First-principles data

rigid-ion Morse (force field) predicts that rutile germania (+4.5% shear deformation between [100] and [001]) (remark: without LO-TO splitting) has a highest-frequency Γ mode without LO–TO splitting of 978 cm^-1. Experiment gives unstrained GeO2 (rutile, P42/mnm) a highest zone-centre phonon of 870 cm⁻¹ (B2g Raman).